Simulation summary

formula, system, method, remark, energy of the adsorbed products relative to the separated reactants [eV]
"Cu(100), with half a layer of Cl in fourfold hollows (c(2×2))", "reaction Ru(tmm)(CO)3 → C7H5O3Ru* + H* (by C-H scission, on the surface's metal atoms; Ru(tmm)(CO)3 = tricarbonyl(trimethylenemethane)ruthenium), 1.01 nm² cell", r2SCAN+rVV10, not checked against measurements, 2.06